[GGA-PBEsol] Cu2Ga2S3Te (C2), Pb incorporated on the Ga sublattice, 1 in every 8 substituted (remark: doubtful): net spin magnetic moment per cell = 0.408 μB, largest atomic spin magnetic moment = 0.052 μB